Computed values

crystal	space group	method	computed lowest direct bandgap [eV]
Cd3ZnSeTe3	P3m1	evGW0@r2SCAN	1.542
cubic VRbN2	Fd-3m	HSE06	1.324
CaMg2BN3	I4/mmm	r²SCAN	1.173
trigonal Zn2SnSiW2O12	P-3	evGW0@r2SCAN	4.287